r2SCAN run on Ta₄GaC₃ (No. 194), temperature: 1500, phases: crystal finished: AIMD crystal volume at 1500 K = 13.13 Å³/atom